With the RPA on formation and cohesion (on r²SCAN's orbitals), we obtain for WIr2 [Cmcm] a formation energy by the RPA of -0.34 eV per atom and a cohesive energy by the RPA of 7.98 eV per atom.